Within r²SCAN, F solute atom in the Σ7 (321)/[-111] symmetric tilt GB in face-centred cubic Ir (solute replacing Ir at 1.2 Å from the GB plane, coverage of 1 atom per 0.83 nm²) (remark: this method missed its lab check) is found to have a segregation energy from a substitutional site in bulk Ir (negative if bound) of -1.17 eV.